Computed values

compound & symmetry & case & method & remark & DOS near E$_F$ (about ±0.4 eV) [states/eV per atom] \\
\hline
MoTiZr$_3$C$_5$ & Cm & neutral C vacancy (VC) (site 3 of 5), cell size N$_{atoms}$ = 30 & r²SCAN & - & 0.258 \\
Al$_4$Cu$_2$Ag & R$\bar{3}$m & - & GGA-PBEsol & - & 0.292 \\
hexagonal pentaniobium trisilicide & - & In substitutional on Si (InSi), 1 out of 12 & r²SCAN & doubtful: the average over energy may be far from the value at the Fermi level itself, and can even change the other way & 0.552 \\
CoIr$_2$Ru & I$\bar{4}$m2 & Pt substitutional on Ru (PtRu), doped with 20% platinum & HISS & doubtful: the cell isn't fully relaxed & 0.667 \\